DFT results

tetragonal Tl2NiMnCl6 (No. 123), transition: Néel / PBE+U fit to orders, mean field / mean-field Néel temperature T_N from energy mapping: 214 K
orthorhombic Co2CrCl6 (No. 58), transition: Néel / r²SCAN+U+rVV10 fit to orders / mean-field Néel temperature T_N from energy mapping: 168 K / θ_CW (fit to energies of magnetic configurations): -174 K / spin-wave bandwidth (total-energy mapping method): 28 meV / spin-wave velocity v_sw from exchange constants fitted to different magnetic orders: 12.2 km/s
Fe2O(PO4) (I41md), transition: Néel / r²SCAN+U fit to orders / mean-field Néel temperature T_N from energy mapping: 878 K / θ_CW (fit to energies of magnetic configurations): 505 K / spin-wave bandwidth (total-energy mapping method): 217 meV / spin-wave velocity v_sw from exchange constants fitted to different magnetic orders: 10.2 km/s
tetragonal Cs2MnCl5 (No. 123) / r²SCAN+U+rVV10 fit to orders, mean field / mean-field Néel temperature T_N from energy mapping: 181 K
trigonal NaLa3Fe2O9 (No. 158), transition: Néel / r²SCAN+U fit to orders / mean-field Néel temperature T_N from energy mapping: 752 K / θ_CW (fit to energies of magnetic configurations): 668 K / spin-wave bandwidth (total-energy mapping method): 247 meV
rhombohedral iron trichloride (No. 167), transition: Néel / r²SCAN+U+rVV10 fit to orders, mean field / mean-field Néel temperature T_N from energy mapping: 477 K
Fe3CrO6 (R32), transition: Néel / r²SCAN+U fit to orders / mean-field Néel temperature T_N from energy mapping: 856 K / θ_CW (fit to energies of magnetic configurations): -875 K / spin-wave bandwidth (total-energy mapping method): 114 meV / spin-wave velocity v_sw from exchange constants fitted to different magnetic orders: 25.2 km/s
orthorhombic vanadium difluoride (No. 18), transition: Néel / r²SCAN+U fit to orders / mean-field Néel temperature T_N from energy mapping: 174 K / θ_CW (fit to energies of magnetic configurations): -146 K; vs observed: VF2 (tetragonal, P42/mnm): Curie-Weiss temperature = -80 K
perovskite potassium trifluorocobaltate(II) (No. 221), transition: Néel / r²SCAN+U fit to orders, mean field / mean-field Néel temperature T_N from energy mapping: 193 K
orthorhombic vanadium(II) oxide (No. 63), transition: Néel / r²SCAN+U fit to orders, mean field / mean-field Néel temperature T_N from energy mapping: 1503 K
monoclinic KPbFe2O3F3 (No. 7), transition: Néel / r²SCAN+U fit to orders, mean field / mean-field Néel temperature T_N from energy mapping: 1074 K
trigonal potassium monoferrite (No. 152), transition: Néel / r²SCAN+U fit to orders, mean field / mean-field Néel temperature T_N from energy mapping: 1350 K
cubic rubidium cobalt trichloride (No. 221), transition: Néel / r²SCAN+U+rVV10 fit to orders / mean-field Néel temperature T_N from energy mapping: 302 K / θ_CW (fit to energies of magnetic configurations): -366 K / spin-wave bandwidth (total-energy mapping method): 52 meV / spin-wave velocity v_sw from exchange constants fitted to different magnetic orders: 22.4 km/s
trigonal Cs3Mo2Cl9 (No. 164), transition: Néel / r²SCAN+U+rVV10 fit to orders, mean field / mean-field Néel temperature T_N from energy mapping: 105 K
cubic CsFeO2 (No. 227), transition: Néel / r²SCAN+U fit to orders, mean field / mean-field Néel temperature T_N from energy mapping: 1533 K
monoclinic FeSbOF6 (No. 9), transition: Néel / r²SCAN+U fit to orders, mean field / mean-field Néel temperature T_N from energy mapping: 24 K
orthorhombic CsCoO2 (No. 64), transition: Néel / r²SCAN+U fit to orders, mean field / mean-field Néel temperature T_N from energy mapping: 1074 K
monoclinic CoFeO(PO4) (No. 15), transition: Néel / r²SCAN+U fit to orders / mean-field Néel temperature T_N from energy mapping: 406 K / θ_CW (fit to energies of magnetic configurations): -276 K / spin-wave bandwidth (total-energy mapping method): 58 meV / spin-wave velocity v_sw from exchange constants fitted to different magnetic orders: 16.2 km/s
monoclinic iron(III) oxyfluoride (No. 14), transition: Néel / r²SCAN+U fit to orders / mean-field Néel temperature T_N from energy mapping: 990 K / θ_CW (fit to energies of magnetic configurations): -1118 K / spin-wave bandwidth (total-energy mapping method): 105 meV / spin-wave velocity v_sw from exchange constants fitted to different magnetic orders: 31.9 km/s
orthorhombic sodium trifluoromanganate (No. 62), transition: Néel / r²SCAN+U fit to orders, mean field / mean-field Néel temperature T_N from energy mapping: 87 K
orthorhombic vanadium trifluoride (No. 74) / r²SCAN+U+rVV10 fit to orders, mean field / mean-field Néel temperature T_N from energy mapping: 123 K
tetragonal SrFe2S4 (No. 97), transition: Néel / r²SCAN fit to orders, mean field / mean-field Néel temperature T_N from energy mapping: 2512 K
tetragonal diiron trioxide (No. 84), transition: Néel / r²SCAN+U fit to orders, mean field / mean-field Néel temperature T_N from energy mapping: 979 K
orthorhombic RbFeBrCl2 (No. 72), transition: Néel / r²SCAN fit to orders / mean-field Néel temperature T_N from energy mapping: 325 K / θ_CW (fit to energies of magnetic configurations): -397 K / spin-wave bandwidth (total-energy mapping method): 43 meV / spin-wave velocity v_sw from exchange constants fitted to different magnetic orders: 20.7 km/s
6H-strontium manganese trioxide, transition: Néel / r²SCAN+U fit to orders / mean-field Néel temperature T_N from energy mapping: 231 K / θ_CW (fit to energies of magnetic configurations): -310 K / spin-wave bandwidth (total-energy mapping method): 54 meV / spin-wave velocity v_sw from exchange constants fitted to different magnetic orders: 7.9 km/s
orthorhombic Mn3Se2S (No. 63), transition: Néel / r²SCAN fit to orders, mean field / mean-field Néel temperature T_N from energy mapping: 675 K
monoclinic FeGa4N5 (No. 5), transition: Néel / r²SCAN+rVV10 fit to orders, mean field / mean-field Néel temperature T_N from energy mapping: 1764 K
monoclinic Li2FeO3 (No. 5), transition: Néel / r²SCAN+U fit to orders, mean field / mean-field Néel temperature T_N from energy mapping: 56 K
orthorhombic MgNi2(BO3)2 (No. 58), transition: Néel / r²SCAN+U fit to orders / mean-field Néel temperature T_N from energy mapping: 35 K / θ_CW (fit to energies of magnetic configurations): -28 K
orthorhombic MgCrSiO4 (No. 74), transition: Néel / r²SCAN+rVV10 fit to orders, mean field / mean-field Néel temperature T_N from energy mapping: 650 K
tetragonal Pb2VTcO6 (No. 125), transition: Néel / r²SCAN+U fit to orders / mean-field Néel temperature T_N from energy mapping: 1338 K / θ_CW (fit to energies of magnetic configurations): -1270 K
tetragonal LiCoMnF6 (No. 102), transition: Néel / r²SCAN+U fit to orders, mean field / mean-field Néel temperature T_N from energy mapping: 90 K